HfMoO4(TeO3) (P3) by r2SCAN+rVV10 => formation energy from the elements -2.29 eV per atom
Cs4Au2O (C2/m) by HSE06 => calculated min. direct gap 1.86 eV